First-principles data

With r2SCAN+rVV10, we obtain for monoclinic CaYBiSe4 (P2/m) an rms vibrational amplitude of Bi in the a direction at 298 K of 0.101 Å, an rms displacement of Bi along the b axis at 298 K of 0.098 Å, a root mean square atomic displacement (Bi, ∥ c, 298 K) of 0.107 Å, an rms vibrational amplitude of Se in the a direction at 298 K of 0.098 Å, an rms displacement of Se along the b axis at 298 K of 0.095 Å and a root mean square atomic displacement (Se, ∥ c, 298 K) of 0.099 Å.

With r²SCAN, we obtain for n = 2 Ruddlesden–Popper Sr3Ti2O7 a Sr RMS displacement per axis at 298 K of 0.080 Å, a Ti RMS displacement per axis at 298 K of 0.064 Å and an O RMS displacement per axis at 298 K of 0.088 Å.

Calculations on tetragonal SrCaLaBiO6 (P-4n2) with r²SCAN yield a calculated smallest direct gap including spin–orbit coupling (SOC) of 3.08 eV.

With r²SCAN, we obtain for CdZnGe2P4 (I-4) a ΔH_f of -0.22 eV per atom.